First-principles data

| Formula | Symmetry | Method | Remark | Result | lab value |
|---|---|---|---|---|---|
| tetragonal Ba7AgBi2O2 | I4/mmm | r²SCAN+rVV10 | - | largest spin moment within a sphere 0.34 μB | - |
| hexagonal Mg3Rh2ZnIn3 | P-62m | DFT-r2SCAN | - | electrons per atom (filled shells, Rh 4d) 8.7; band centre from the Fermi level (filled shells, Rh 4d) -1.98 eV; electrons per atom (filled shells, Zn 3d) 10; band centre from the Fermi level (filled shells, Zn 3d) -7.91 eV; electrons per atom (filled shells, In 5s) 1.4; band centre from the Fermi level (filled shells, In 5s) -5.82 eV | - |
| triclinic C14H20N6O8S2Zn | P-1 | r²SCAN+rVV10 | - | bulk over shear modulus 2.53; longitudinal sound speed 4.06 km/s; transverse sound speed 2.07 km/s; mean sound speed 2.31 km/s; Debye temperature 323 K; minimum lattice thermal conductivity 1.0 W/(m K) | - |
| rhombohedral Li2PaPt2 | R-3m | DFT-r2SCAN | - | colour CIELAB (L*) 77; colour CIELAB (a*) -5; colour CIELAB (b*) -2; colour CIELAB (C*) 5 | - |
| cubic Cr4RuIr | F-43m | DFT-r2SCAN | - | formation energy 0.11 eV per atom | - |
| Co2CrSi | Fm-3m | DFT-r2SCAN | metallic, and in good metals electrons carry most of the heat | bulk over shear modulus 2.15; longitudinal sound speed 7.26 km/s; transverse sound speed 3.89 km/s; mean sound speed 4.34 km/s; Debye temperature 583 K; minimum lattice thermal conductivity 1.7 W/(m K) | - |
| monoclinic Ba2CuWO6 | C2/m | r²SCAN shifted to the HSE06 gap | - | refractive index at 589 nm (nearly perpendicular to the bc plane) 2.08; refractive index at 589 nm (along b) 2.16; refractive index at 589 nm (at 7° from c) 2.21 | - |
| triclinic KHgFe2I8 | P-1 | r²SCAN+U+rVV10 | - | mean Bader basin volume (K) 27.2 Å³; mean Bader basin volume (Hg) 23.3 Å³; mean Bader basin volume (Fe) 15.2 Å³; mean Bader basin volume (I) 48.1 Å³ | - |
| cubic Fr2LiEuCl6 | Fm-3m | r²SCAN+rVV10 | - | formation energy -2.35 eV per atom | - |
| triclinic C15H9Br2NO3 | P-1 | r²SCAN+rVV10 | - | nearest neighbours (C–H) 1.08 Å; nearest neighbours (O–N) 1.23 Å; nearest neighbours (C–C) 1.34 Å; nearest neighbours (C–O) 1.34 Å; nearest neighbours (C–Br) 1.89 Å | - |
| monoclinic RbScGeS3 | P21/m | r²SCAN+rVV10 shifted to the HSE06 gap | - | calculated onset above band gap 0.09 eV; onset of direct absorption at 10 per μm 2.59 eV; direct absorption at 589 nm 4.2 per μm; efficiency of an ideal solar cell 0.5 μm thick by direct absorption 24.0 % | - |
| monoclinic La2Pt2Au3 | C2/m | DFT-r2SCAN | - | colour CIELAB (L*) 73; colour CIELAB (a*) 0.00; colour CIELAB (b*) -2; colour CIELAB (C*) 2 | - |
| orthorhombic LiLa2MnSe5 | Cmc21 | DFT-r2SCAN | - | band centre from the valence band top (filled shells, Se 4p) -2.34 eV | - |
| monoclinic calcium metagermanate | C2/c | DFT-r2SCAN | - | bulk over shear modulus 2.30; longitudinal sound speed 6.13 km/s; transverse sound speed 3.21 km/s; mean sound speed 3.59 km/s; Debye temperature 450 K; minimum lattice thermal conductivity 1.2 W/(m K) | CaGeO3 (cubic): longitudinal speed of sound 8.15 km/s (polycrystal, sample density 4.87 g/cm3); CaGeO3 (perovskite, Pnma): transverse speed of sound 4.59 km/s |
| trigonal AgGa(SeO4)2 | P-3 | DFT-r2SCAN | - | field gradient Vzz (Ag) 2.67 ×10²¹ V/m²; field gradient's asymmetry (Ag) 0.00; field gradient Vzz (Ga) -1.01 ×10²¹ V/m²; field gradient's asymmetry (Ga) 0.00; quadrupole coupling size (Ga) 4.17 MHz; highest NQR line (Ga) 2.08 MHz | - |
| monoclinic Y4IrTe2S | P2/m | r²SCAN+rVV10 | - | absorption of a small sphere in water (400 to 700 nm) 9.8 μm²/μm³; absorption of a small sphere in water (700 to 1350 nm) 13 μm²/μm³ | - |
| LaZrGe3 | P63/mmc | DFT-r2SCAN | - | electrons per atom (filled shells, Ge 4s) 1.3; band centre from the Fermi level (filled shells, Ge 4s) -8.72 eV; electrons per atom (filled shells, Ge 4p) 2.8; band centre from the Fermi level (filled shells, Ge 4p) -2.87 eV | - |
| triclinic TlAg2MoBr8 | P-1 | r²SCAN+U+rVV10 shifted to the HSE06 gap | - | calculated onset above band gap 0.21 eV; onset of direct absorption at 10 per μm 3.09 eV; direct absorption at 589 nm 3.4 per μm; efficiency of an ideal solar cell 0.5 μm thick by direct absorption 22.9 % | - |
| hexagonal thallium(I) arsenate | P63 | r²SCAN shifted to the HSE06 gap | - | onset of direct absorption at 1 per μm 3.95 eV; calculated onset above band gap 0.57 eV; onset of direct absorption at 10 per μm 4.09 eV; direct absorption at 589 nm 0.00 per μm; efficiency of an ideal solar cell 0.5 μm thick by direct absorption 0.1 % | - |
| orthorhombic Cs2GeTe4 | Pnma | r²SCAN+rVV10 | - | shear modulus 10.5 GPa; Young's modulus 26.0 GPa; Poisson ratio 0.24; density 5.09 g/cm³; hydrostatic bulk modulus 16.6 GPa; universal anisotropy index 0.40 | Cs2GeTe4 (orthorhombic): density 5.06 g/cm³ (single crystal, X-ray density from lattice parameters) |
| tetragonal V4Ga3 | I4/mmm | DFT-r2SCAN | - | formation energy -0.22 eV per atom | - |
| orthorhombic Mg5PdAg6 | Immm | DFT-r2SCAN | - | plasma frequency 6.69 eV; rms Fermi velocity 10.3 ×10⁵ m/s; resistivity times mean free path 12.0 ×10⁻¹⁶ Ω m²; lowest plasma frequency 6.26 eV; highest plasma frequency 7.39 eV; resistivity times mean free path along best axis 10.1 ×10⁻¹⁶ Ω m² | - |
| NaCeNiF6 | P-31c | r²SCAN+U shifted to the HSE06 gap | - | refractive index at long wavelengths 1.47; electronic permittivity 2.17; refractive index at 589 nm 1.48; birefringence at long wavelengths 0.046; birefringence at 589 nm 0.048; Abbe number 84 | - |
| rhombohedral CsBe2VCl8 | R-3 | r²SCAN+U+rVV10 | - | effective density of valence states at 300 K 3.4e+20 per cm³; distance to the next valence band of its spin 0.00 eV; distance to the valence top of the other spin 0.19 eV | - |